DFT results

C3Si2W, (010)-oriented film, slab thickness of about 14 Å, surface indexed in the ordered cell
functional: DFT-HSE06
electronic density of states near the Fermi level (within about 0.2 eV): 0.184 states/eV per atom

PtRh8 (I4/mmm, no. 139), (1 1 0) slab, film 11.4 angstroms in thickness
functional: TM
electronic density of states near the Fermi level (within about 0.2 eV): 1.508 states/eV per atom

Pt4Si (P4/nmm, no. 129), (1 0 0) slab, film 3.9 angstroms in thickness
functional: DFT-r2SCAN
remark: doubtful
electronic density of states near the Fermi level (within about 0.2 eV): 0.677 states/eV per atom

Au2In2Sn (P21/m, no. 11), (0 1 0) slab, film 4.7 angstroms in thickness
functional: BEEF-vdW
electronic density of states near the Fermi level (within about 0.2 eV): 0.696 states/eV per atom

OSc2 (I41/amd, no. 141), (0 0 1) slab, film 12.0 angstroms in thickness
functional: r2SCAN+D3(BJ)-ATM
electronic density of states near the Fermi level (within about 0.2 eV): 0.710 states/eV per atom

AuInMg (F-43m, no. 216), (1 1 0) slab, film 9.1 angstroms in thickness
functional: r2SCAN+SOC
electronic density of states near the Fermi level (within about 0.2 eV): 0.361 states/eV per atom

Ag5Sn (Cmmm, no. 65), (0 1 0) slab, film 6.0 angstroms in thickness
functional: vdW-DF2
electronic density of states near the Fermi level (within about 0.2 eV): 0.368 states/eV per atom

Fe3Ga2 (R-3m, no. 166)
functional: PBEsol+SOC
electronic density of states near the Fermi level (within about 0.2 eV): 0.625 states/eV per atom
largest local magnetic moment (spin contribution): 2.222 μ_B
magnitude of the largest atomic orbital magnetic moment: 0.052 μ_B

Mo2ReSSe5 (Cm, no. 8), nanosheet, layer count 1
functional: optB88-vdW
remark: doubtful: the average over energy may be far from the value at the Fermi level itself, and can even change the other way
electronic density of states near the Fermi level (within about 0.2 eV): 0.616 states/eV per atom

AuIn3 (Pmmn, no. 59), (1 0 0) slab, film 10.4 angstroms in thickness
functional: r2SCAN+D3(BJ)-ATM+SOC
electronic density of states near the Fermi level (within about 0.2 eV): 0.440 states/eV per atom

CrNbS5 (P21/m, no. 11), nanosheet, 2-layer slab
functional: r2SCAN+rVV10
electronic density of states near the Fermi level (within about 0.2 eV): 0.277 states/eV per atom
spin polarisation near the Fermi level: 57.31 %
largest local magnetic moment (spin contribution): 2.680 μ_B

CoTi (Pnma, no. 62), (1 0 0) slab, film 5.2 angstroms in thickness
functional: optB88-vdW
electronic density of states near the Fermi level (within about 0.2 eV): 0.850 states/eV per atom